Simulation summary

- Zr15N16 (P-1), (-113) surface: DFT-r2SCAN E<sub>surf</sub> 1.5 J m-2
- GaGeSe (R-3m), (0001) surface: DFT-r2SCAN E<sub>surf</sub> 0.0 J m-2
- La<sub>2</sub>Ti<sub>3</sub>O<sub>9</sub> (Pmmm), (100) surface plane: DFT-r2SCAN E<sub>surf</sub> 1.0 J m-2
- Li<sub>3</sub>FeN<sub>2</sub> (Ibam), (011) surface plane: DFT-r2SCAN (remark: perhaps lowered by a distortion) E<sub>surf</sub> 1.5 J m-2